Simulation summary

Dy2NiPtO6 (P21/c, #14), temperature: 300
functional: Boltzmann equation in PET-OMat, on a structure that the potential relaxed and DFT didn't
remark: without scattering by spins
κph ∥ c (300 K, BTE, ML potential): 3.06 W/mK